First-principles data

crystal & space group & case & method & result \\
\hline
trigonal YInGa₂O₆ & P3̄m1, no. 164 & - & PBEsol & softest optical mode frequency at q = 0 (negative if unstable) 90.72 cm-1; one-third of the trace of the high-frequency dielectric tensor 4.434; mean long-wavelength refractive index 2.106; extraordinary minus ordinary refractive index -0.005 \\
ordered Mg₀.₅Cd₀.₅I₂ & - & atomically thin sheet & PET-OMAD-S (machine-learned potential) & softest optical mode frequency at q = 0 (negative if unstable) 44.10 cm-1 \\
cubic Ba₃GeSe₄ & Pm3̄m, no. 221 & cell parameters taken from Ba₃GeS₄ & MACE-MPA-0 (machine-learned potential) & softest optical mode frequency at q = 0 (negative if unstable) -151.6 cm-1 \\
tetragonal ordered Zr₀.₅Ti₀.₅O₂ & I4̄m2, no. 119 & +1.5% [001] uniaxial strain & CHGNet 0.3.0 (machine-learned potential) & softest optical mode frequency at q = 0 (negative if unstable) -183.8 cm-1 \\